DFT results

ωB97X-D3(BJ) predicts that gaseous MnEt(CO)5 (name: pentacarbonyl(ethyl)manganese) has a Hirshfeld charge on the Mn atom of -0.04 e, a Hirshfeld charge on the ethyl ligand of -0.12 e, a least positive Hirshfeld charge on one carbonyl ligand of -0.01 e and a most positive Hirshfeld charge on one carbonyl ligand of 0.04 e.
ωB97X-D3(BJ) gives gaseous MnCp(CO)2(OH2) (name: aquadicarbonyl(cyclopentadienyl)manganese) a Hirshfeld charge on the Mn atom of 0.02 e, a Hirshfeld charge on the cyclopentadienyl ligand of 0.00 e, a Hirshfeld charge on each carbonyl ligand of -0.12 e and a Hirshfeld charge on the aqua ligand of 0.22 e.